According to PBE0-D3(BJ)//ωB97X-D3(BJ), gaseous C3H6 (name: propene) has a vertical ionization potential of 9.72 eV and an adiabatic ionization energy of 9.37 eV.

According to B2GP-PLYP-D3(BJ)//ωB97X-D3(BJ), gaseous NbFCl (name: chlorofluoroniobium) (remark: not checked against measurements) has a vertical ionization potential of 8.22 eV, an adiabatic ionization energy of 8.08 eV and a vertical first electron affinity of 1.05 eV.

At the PBE0-D3(BJ)//ωB97X-D3(BJ) level, gaseous Ti(NCO)(OMe)3 (name: (isocyanato)trimethoxotitanium) (remark: not checked against measurements) shows a vertical ionization potential of 9.60 eV, an adiabatic ionization energy of 9.18 eV, a vertical first electron affinity of 0.01 eV, an electron affinity E(optimized neutral) − E(optimized anion) of 0.97 eV and an anion vertical electron detachment energy (VEDE) of 1.81 eV.

According to PBE0-D3(BJ)//ωB97X-D3(BJ), gaseous TaF (name: tantalum monofluoride) (remark: not checked against measurements; includes a large, rough spin-orbit shift) has a vertical ionization potential of 7.51 eV, an adiabatic ionization energy of 7.45 eV, a vertical first electron affinity of 0.65 eV, an electron affinity E(optimized neutral) − E(optimized anion) of 0.70 eV and an anion vertical electron detachment energy (VEDE) of 0.83 eV.

At the CCSD(T)//ωB97X-D3(BJ) level, gaseous 2-C4F6 (name: hexafluoro-2-butyne) shows a vertical ionization potential of 12.81 eV, an adiabatic ionization energy of 12.27 eV and an electron affinity E(optimized neutral) − E(optimized anion) of 0.87 eV.

At the CCSD(T)//ωB97X-D3(BJ) level, gaseous InH2(OiPr) (name: dihydrido(isopropoxo)indium) (remark: not checked against measurements) shows a vertical ionization potential of 9.47 eV, an adiabatic ionization energy of 8.74 eV, a vertical first electron affinity of 0.15 eV, an electron affinity E(optimized neutral) − E(optimized anion) of 0.72 eV and an anion vertical electron detachment energy (VEDE) of 1.54 eV.

According to r2SCAN-D4//ωB97X-D3(BJ), gaseous SiMe(NC4H8) (name: methyl(pyrrolidino)silicon) (remark: not checked against measurements) has a vertical ionization potential of 7.57 eV and an adiabatic ionization energy of 7.17 eV.

At the r2SCAN-D4//ωB97X-D3(BJ) level, gaseous CHClBr (name: bromochloromethyl radical) (remark: not checked against measurements) shows a vertical ionization potential of 8.47 eV, a vertical first electron affinity of 0.25 eV, an electron affinity E(optimized neutral) − E(optimized anion) of 1.38 eV and an anion vertical electron detachment energy (VEDE) of 2.37 eV.

At the ωB97M-V//ωB97X-D3(BJ) level, gaseous GeCl3(acac) (name: (acetylacetonato)trichlorogermane) (remark: not checked against measurements) shows a vertical ionization potential of 9.71 eV, an adiabatic ionisation potential (AIP) for forming the rearranged cation of 8.91 eV, a vertical first electron affinity of 0.84 eV, an electron affinity E(optimized neutral) − E(optimized anion) of 1.43 eV and an anion vertical electron detachment energy (VEDE) of 1.90 eV.

According to r2SCAN-D4//ωB97X-D3(BJ), gaseous SiPh (name: phenylsilicon) (remark: not checked against measurements) has a vertical ionization potential of 6.86 eV, an adiabatic ionization energy of 6.65 eV, a vertical first electron affinity of 1.36 eV, an electron affinity E(optimized neutral) − E(optimized anion) of 1.44 eV and an anion vertical electron detachment energy (VEDE) of 1.42 eV.

According to PBE0-D3(BJ)//ωB97X-D3(BJ), gaseous Mo(C6H6)(CO)2 (name: (benzene)dicarbonylmolybdenum) (remark: not checked against measurements) has a vertical ionization potential of 7.06 eV, an adiabatic ionization energy of 6.86 eV, a vertical first electron affinity of 0.99 eV, an electron affinity E(optimized neutral) − E(optimized anion) of 1.23 eV and an anion vertical electron detachment energy (VEDE) of 1.43 eV.

At the CCSD(T)//ωB97X-D3(BJ) level, gaseous Pt(CO)2(NH3) (name: amminedicarbonylplatinum) (remark: not checked against measurements) shows a vertical ionization potential of 8.41 eV, an adiabatic ionization energy of 7.42 eV, an adiabatic electron affinity (anion is a weakly bound complex of fragments) of 0.69 eV and a vertical detachment energy of the anion (weakly bound fragments) of 1.11 eV.

According to B2GP-PLYP-D3(BJ)//ωB97X-D3(BJ), gaseous ZnPh (name: phenylzinc) (remark: not checked against measurements) has a vertical ionization potential of 7.18 eV, an adiabatic ionization energy of 7.06 eV, a vertical first electron affinity of 0.99 eV, an electron affinity E(optimized neutral) − E(optimized anion) of 1.13 eV and an anion vertical electron detachment energy (VEDE) of 1.28 eV.

At the B2GP-PLYP-D3(BJ)//ωB97X-D3(BJ) level, gaseous PtCl (name: platinum monochloride) (remark: not checked against measurements) shows a vertical ionization potential of 9.65 eV.

According to r2SCAN-D4//ωB97X-D3(BJ), gaseous GeH3(tBu) (name: (tert-butyl)germane) (remark: not checked against measurements) has a vertical ionization potential of 9.41 eV and an adiabatic ionization energy of 8.45 eV.

According to r2SCAN-D4//ωB97X-D3(BJ), gaseous Zr(NH2)2(NMe2) (name: diamido(dimethylamido)zirconium) (remark: not checked against measurements) has a vertical ionization potential of 5.56 eV, an adiabatic ionization energy of 5.53 eV, an electron affinity E(optimized neutral) − E(optimized anion) of 0.01 eV and an anion vertical electron detachment energy (VEDE) of 0.22 eV.

At the PBE0-D3(BJ)//ωB97X-D3(BJ) level, gaseous Pt(CO)2(OH2) (name: aquadicarbonylplatinum) (remark: not checked against measurements) shows a vertical ionization potential of 8.78 eV, a vertical first electron affinity of 0.48 eV, an adiabatic electron affinity (anion is a weakly bound complex of fragments) of 1.38 eV and a vertical detachment energy of the anion (weakly bound fragments) of 1.55 eV.

According to ωB97M-V//ωB97X-D3(BJ), gaseous CFCl (name: chlorofluoromethylene) has a vertical ionization potential of 10.95 eV, an adiabatic ionization energy of 10.12 eV and an electron affinity E(optimized neutral) − E(optimized anion) of 0.99 eV.

According to PBE0-D3(BJ)//ωB97X-D3(BJ), gaseous Mo(PF3)5 (name: pentakis(trifluorophosphine)molybdenum) (remark: not checked against measurements) has a vertical ionization potential of 9.09 eV, an adiabatic ionization energy of 8.38 eV, a vertical first electron affinity of 2.20 eV, an electron affinity E(optimized neutral) − E(optimized anion) of 2.68 eV and an anion vertical electron detachment energy (VEDE) of 3.20 eV.

At the ωB97M-V//ωB97X-D3(BJ) level, gaseous Al(CF3)2 (name: bis(trifluoromethyl)aluminium) (remark: not checked against measurements) shows a vertical ionization potential of 9.02 eV, an adiabatic ionisation potential (AIP) for forming the rearranged cation of 4.98 eV, a vertical first electron affinity of 2.14 eV, an electron affinity E(optimized neutral) − E(optimized anion) of 2.69 eV and an anion vertical electron detachment energy (VEDE) of 3.09 eV.

According to CCSD(T)//ωB97X-D3(BJ), gaseous ZrMeF (name: fluoro(methyl)zirconium) (remark: not checked against measurements; a ground state's spin is unsure) has a vertical ionization potential of 6.91 eV, an adiabatic ionization energy of 6.64 eV, a vertical first electron affinity of 0.96 eV and an electron affinity E(optimized neutral) − E(optimized anion) of 1.03 eV.

At the B2GP-PLYP-D3(BJ)//ωB97X-D3(BJ) level, gaseous AlH(NH3) (name: amminehydridoaluminium) (remark: not checked against measurements) shows a vertical ionization potential of 6.73 eV and an adiabatic ionization energy of 6.42 eV.

According to r2SCAN-D4//ωB97X-D3(BJ), gaseous SnEt3 (name: triethyltin) (remark: not checked against measurements) has a vertical ionization potential of 6.94 eV, an adiabatic ionization energy of 6.18 eV, a vertical first electron affinity of 0.90 eV, an electron affinity E(optimized neutral) − E(optimized anion) of 1.55 eV and an anion vertical electron detachment energy (VEDE) of 1.86 eV.

At the PBE0-D3(BJ)//ωB97X-D3(BJ) level, gaseous SnCl3(NMe2) (name: trichloro(dimethylamido)tin) (remark: not checked against measurements) shows a vertical ionization potential of 8.85 eV, an adiabatic ionization energy of 8.13 eV, a vertical first electron affinity of 0.66 eV, an electron affinity E(optimized neutral) − E(optimized anion) of 2.04 eV and an anion vertical electron detachment energy (VEDE) of 3.20 eV.

According to r2SCAN-D4//ωB97X-D3(BJ), gaseous PhNHMe (name: N-methylaniline) (remark: this method's mean absolute error is over its lab check's limit) has a vertical ionization potential of 7.40 eV.

At the ωB97M-V//ωB97X-D3(BJ) level, gaseous Ni(CO)(PH3) (name: carbonyl(phosphine)nickel) (remark: not checked against measurements; unsure, as CCSD(T) disagrees; the double hybrid and the other functionals disagree) shows a vertical ionization potential of 6.74 eV and an adiabatic ionization energy of 6.41 eV.

At the PBE0-D3(BJ)//ωB97X-D3(BJ) level, gaseous GaF3(NCMe) (name: (acetonitrile)trifluorogallium) (remark: not checked against measurements) shows a vertical ionization potential of 12.46 eV, an adiabatic ionization energy of 11.54 eV, an electron affinity E(optimized neutral) − E(optimized anion) of 1.23 eV and an anion vertical electron detachment energy (VEDE) of 3.05 eV.

At the B2GP-PLYP-D3(BJ)//ωB97X-D3(BJ) level, gaseous Cu(dmap) (name: (1-dimethylamino-2-propoxo)copper) (remark: not checked against measurements; the double hybrid and the other functionals disagree) shows a vertical ionization potential of 7.98 eV.

At the ωB97M-V//ωB97X-D3(BJ) level, gaseous Y(MeCp) (name: (methylcyclopentadienyl)yttrium) (remark: not checked against measurements; a ground state's spin is unsure) shows a vertical ionization potential of 5.53 eV, an adiabatic ionization energy of 5.48 eV, a vertical first electron affinity of 0.22 eV and an electron affinity E(optimized neutral) − E(optimized anion) of 0.30 eV.

At the ωB97M-V//ωB97X-D3(BJ) level, gaseous Co(acac) (name: (acetylacetonato)cobalt) (remark: not checked against measurements) shows a vertical ionization potential of 6.76 eV, an adiabatic ionization energy of 6.58 eV, a vertical first electron affinity of 0.12 eV and an electron affinity E(optimized neutral) − E(optimized anion) of 0.34 eV.

According to r2SCAN-D4//ωB97X-D3(BJ), gaseous Rh(O2CH)2 (name: bis(formato)rhodium) (remark: not checked against measurements) has a vertical ionization potential of 8.96 eV, a vertical first electron affinity of 1.75 eV, an electron affinity E(optimized neutral) − E(optimized anion) of 1.81 eV and an anion vertical electron detachment energy (VEDE) of 2.01 eV.

At the r2SCAN-D4//ωB97X-D3(BJ) level, gaseous SnO(OH) (name: hydroxooxotin) (remark: not checked against measurements) shows a vertical ionization potential of 10.04 eV, an adiabatic ionisation potential (AIP) for forming the rearranged cation of 8.91 eV, a vertical first electron affinity of 2.43 eV, an electron affinity E(optimized neutral) − E(optimized anion) of 2.71 eV and an anion vertical electron detachment energy (VEDE) of 2.86 eV.